Simulation summary

| Crystal | Space group | System | Theory | Remark | Result |
|---|---|---|---|---|---|
| tetragonal Al2 Co1 Ni1 | P4/mmm | shear strain of +4.5% between the [100] and [001] directions | MEAM (force field) | - | energy relative to the unstrained cell 9.340 meV/atom; shear stress 5.633 GPa |
| cubic Hf1 Pt1 Si1 | F-43m | uniaxial strain ∥ [001]: +3% | rev-vdW-DF2 | - | energy relative to the unstrained cell 6.604 meV/atom; uniaxial stress, positive in tension 3.775 GPa |
| rhombohedral Al3 As3 Ga2 Sb2 | R3m | biaxial ε_∥ = +3%, (11-20) plane | DFT-PBEsol | - | energy relative to the unstrained cell 16.59 meV/atom; mean in-plane stress, positive in tension 3.510 GPa |
| monoclinic Nb1 O5 V1 | Cm | biaxial ε_∥ = -1.5%, (001) plane | PET-OMAD-S (machine-learned potential) | - | energy relative to the unstrained cell 6.004 meV/atom; mean in-plane stress, positive in tension -4.733 GPa |
| hexagonal Mo1 S1 Se1 | P-6m2 | biaxial ε_∥ = +1.6%, (0001) plane | PET-MAD-S 1.6+D3(BJ) (machine-learned potential) | - | energy relative to the unstrained cell 6.506 meV/atom; mean in-plane stress, positive in tension 3.297 GPa |
| rhombohedral Se2 Sn5 Te3 | R-3m | uniaxial strain ∥ [0001]: -1.2% | DFT-r2SCAN | - | energy relative to the unstrained cell 0.575 meV/atom; uniaxial stress, positive in tension -0.501 GPa |
| trigonal Cd4 Hg2 S1 Te5 | P3m1 | uniaxial strain ∥ [0001]: -2% | Stillinger-Weber (force field) | - | energy relative to the unstrained cell 2.399 meV/atom; uniaxial stress, positive in tension -1.188 GPa |
| beta-silver bismuth selenide | - | biaxial ε_∥ = +1.6%, (10-10) plane | PET-OMat-S (machine-learned potential) | - | energy relative to the unstrained cell 2.800 meV/atom; mean in-plane stress, positive in tension 1.106 GPa |
| trigonal Eu1 N2 Sn1 | P3m1 | biaxially strained by -3% in the (10-10) plane, cell otherwise fixed | MACE-MPA-0 (machine-learned potential) | - | energy relative to the unstrained cell 16.16 meV/atom; mean in-plane stress, positive in tension -5.418 GPa |
| cubic C4 Si1 Sn3 | P-43m | biaxial ε_∥ = +1.2%, (001) plane | optB86b-vdW | - | energy relative to the unstrained cell 3.120 meV/atom; mean in-plane stress, positive in tension 2.835 GPa |
| B1 strontium telluride | - | uniaxial strain ∥ [001]: +1.2% | rSCAN | - | energy relative to the unstrained cell 1.157 meV/atom; uniaxial stress, positive in tension 0.883 GPa |
| orthorhombic Ge1 Si3 Ti4 | Pmmm | biaxially strained by +2% in the (010) plane, cell otherwise fixed | DFT-PBEsol | doubtful | energy relative to the unstrained cell 10.69 meV/atom |
| monoclinic Bi2 S3 Sb2 Te3 | Cm | biaxial ε_∥ = +1%, (010) plane | MACE-MPA-0+D3(BJ) (machine-learned potential) | - | energy relative to the unstrained cell 0.966 meV/atom; mean in-plane stress, positive in tension 0.518 GPa |
| tetragonal K1 La1 O6 Ti2 | P4/mmm | biaxially strained by +2% in the (001) plane, cell otherwise fixed | PET-OMAD-S (machine-learned potential) | - | energy relative to the unstrained cell 8.536 meV/atom; mean in-plane stress, positive in tension 6.851 GPa |
| CdCl2 | R-3m | +4.5% shear strain between [0001] and [1-100] | MACE-MPA-0+D3(BJ) (machine-learned potential) | - | energy relative to the unstrained cell 0.666 meV/atom; shear stress 0.194 GPa |
| monoclinic Be3 S4 Se2 Zn3 | Cm | uniaxial strain ∥ [001]: +1% | PET-OMAD-S (machine-learned potential) | - | energy relative to the unstrained cell 0.631 meV/atom; uniaxial stress, positive in tension 1.150 GPa |
| orthorhombic Nb1 O8 Ti3 | Pmm2 | biaxially strained by +4.5% in the (100) plane, cell otherwise fixed | MACE-MPA-0 (machine-learned potential) | - | energy relative to the unstrained cell 45.70 meV/atom; mean in-plane stress, positive in tension 8.578 GPa |
| monoclinic Ge1 N8 Si2 Sn3 | Pm | biaxially strained by +1.6% in the (010) plane, cell otherwise fixed | SevenNet-0 (machine-learned potential) | - | energy relative to the unstrained cell 7.325 meV/atom; mean in-plane stress, positive in tension 5.051 GPa |
| rhombohedral Al2 As5 In3 | R3m | biaxial ε_∥ = +1%, (0001) plane | PET-OMAD-S+D3(BJ) (machine-learned potential) | - | energy relative to the unstrained cell 2.078 meV/atom; mean in-plane stress, positive in tension 1.265 GPa |
| Sc2Ge2Te5 | P-3m1 | +1% biaxial strain in the (11-20) plane | r2SCAN+rVV10 | - | energy relative to the unstrained cell 1.201 meV/atom; mean in-plane stress, positive in tension 0.715 GPa |
| trigonal As2 Ge2 Te5 | P-3m1 | biaxial ε_∥ = +1.6%, (0001) plane | rev-vdW-DF2 | - | energy relative to the unstrained cell 3.732 meV/atom; mean in-plane stress, positive in tension 1.319 GPa |
| 8H-silicon carbide | - | biaxial ε_∥ = +3%, (10-10) plane | DFT-PBEsol | doubtful | energy relative to the unstrained cell 30.00 meV/atom |
| W3GeSi5 | Fmm2 | +3% biaxial strain in the (001) plane | DFT-PBEsol | - | energy relative to the unstrained cell 36.64 meV/atom; mean in-plane stress, positive in tension 13.61 GPa |
| B1 silver(I) chloride | - | biaxial ε_∥ = -0.5%, (001) plane | GFN1-xTB (tight binding) | - | energy relative to the unstrained cell 0.381 meV/atom; mean in-plane stress, positive in tension -0.591 GPa |